First-principles data

## monoclinic HfO2 [P21/c], interstitial Ti, charge -1, spin 1/2, about C1 symmetry, nucleus: Hf with 7 O at 2.03 to 2.25 Å, 5.15 Å from the atom with the most spin
DFT-HSE06 results
remark: hardly checked against measurements for such a metal; the orbital term is left out, and may be large; the isotropic part lacks core polarization
isotropic hyperfine coupling constant of ¹⁷⁷Hf: 14.6 MHz
¹⁷⁷Hf anisotropic hyperfine parameter b (A∥ = a + 2b): 0.43 MHz

## perovskite SrTiO3:Ba (3 Ba_Sr per 4 f.u.), lowest arrangement found, (001) film at +1% biaxial strain, space group Pmm2, pseudocubic axes a ≤ b
DFT-PBEsol results
remark: not checked against measurements; for one orientation of the dopants; the cell is polar, so this may be a frozen ferroelectric's response; omits the quantum motion that keeps real SrTiO3 non-polar; includes local shifts around the defects
P_ionic from formal oxidation states: 23.8 μC/cm2

## the aqueous reaction H2O + Zn(OH)(OZn(OH)(H2O)2)(H2O)2 → Zn(OH)2(H2O)2 + Zn(OH)2(H2O)2, undissociated molecules at 1 mol/L in pure water, no explicit solvent
r2SCAN-D4/SMD//B3LYP-D4 results
remark: checked against only a few measurements
ΔrG(25 °C): 62.1 kJ/mol

## amorphous SiO2 with 4.1 Si-CH3 per nm², C atom (in C11H20O2; bonded to O and 2 C, and to C of the surface) of reacted 2,2,6,6-tetramethyl-3,5-heptanedione (enol) (turned into C12H23O2 (with CH3 from the slab, on Si)), coverage 0.34 per nm²
PBEsol ΔSCF on r2SCAN+rVV10 geometries results
remark: its lab check passed, but had no case like this; one small patch, and a learned potential made the glass; other products may be lower
C 1s XPS peak position on a binding-energy scale zeroed at the adsorbate-free surface's vacuum level and calibrated with one measured line: 291.60 eV

## low-density amorphous InGaZnO4 (4.75 g/cm³), Ga atom (bonded to 4 O; 3.17 Å from the defect) at interstitial H (charge -1; as H on metal; nearest metals In at 1.9 Å, In at 1.9 Å, Ga at 3.2 Å, Ga at 3.2 Å and Zn at 3.3 Å)
DFT-r2SCAN results
remark: such values missed their lab check; a learned potential made the glass; usually not the lowest form at this charge; includes a lasting rearrangement of the glass
C_Q (e²qQ/h) of ⁷¹Ga: -12.7 MHz
quadrupolar asymmetry parameter ηQ: 0.10

## loss of Cl⁻ from TiCl4(OH2) on gas-phase electron attachment to leave neutral TiCl3(OH2)
PBE0-D3(BJ)//ωB97X-D3(BJ) results
remark: not checked against measurements
0 K thermochemical limit for the reaction: -0.31 eV

## Ir_Cu in Cu(111) (site depth 4.1 Å)
r2SCAN+rVV10 on rescaled rev-vdW-DF2 geometries results
remark: the same calculation in rev-vdW-DF2 missed its lab check on pure metals
Ir_Cu defect formation energy with chemical potentials from solid Ir and solid Cu: 0.17 eV

## free pair of neutral bromine and lutetium atoms, lowest-energy state found, with respect to the isolated atoms
scalar-relativistic LDA results
remark: not checked against measurements
energy relative to the separated atoms at R = 1.4 Å: 33.90 eV
energy relative to the separated atoms at R = 1.5 Å: 20.82 eV
energy relative to the separated atoms at R = 1.6 Å: 11.94 eV
energy relative to the separated atoms at R = 1.8 Å: 1.672 eV
energy relative to the separated atoms at R = 2 Å: -3.055 eV
energy relative to the separated atoms at R = 2.2 Å: -5.030 eV